## Ti2MoCo6Ni3 (space group R3m), neutral Mo-on-Co antisite (next to 6 Co, 1 Mo, 2 Ni and 3 Ti), 36-atom cell, from the pure elements
DFT (LDA) results
remark: doubtful: it includes the strain energy of another functional's geometry
formation energy: 1.24 eV